First-principles data

OsTeS [Pmn21] by DFT (r2SCAN) → high-frequency dielectric constant ε∞ 15.63, min ω_opt(Γ) 100 1/cm, highest Γ-point phonon frequency including LO–TO splitting 367 1/cm, Pekar factor 1/ε∞ − 1/ε_0 0.0163
Nb2Hg2O7 [P41212] by DFT (r2SCAN) → high-frequency dielectric constant ε∞ 6.75, min ω_opt(Γ) -78 1/cm, highest Γ-point phonon frequency including LO–TO splitting 881 1/cm
TaTlBr5Cl3 [P1] by DFT (r2SCAN) → high-frequency dielectric constant ε∞ 4.51
LiPH2S2 [C2/m] by DFT (r2SCAN) → high-frequency dielectric constant ε∞ 3.56
Cs2Mg3W4O16 [I-42d] by DFT (r2SCAN) → high-frequency dielectric constant ε∞ 2.55, min ω_opt(Γ) 17 1/cm, highest Γ-point phonon frequency including LO–TO splitting 1002 1/cm
HfNCl [R-3m] by DFT (r2SCAN) → high-frequency dielectric constant ε∞ 4.85
SbBO4 [I41/amd] by DFT (r2SCAN) → high-frequency dielectric constant ε∞ 4.15, min ω_opt(Γ) 152 1/cm, highest Γ-point phonon frequency including LO–TO splitting 1148 1/cm, average polar-mode frequency ⟨ω⟩ 352 1/cm
Al2LiSe3I [Cm] by DFT (r2SCAN) → high-frequency dielectric constant ε∞ 4.59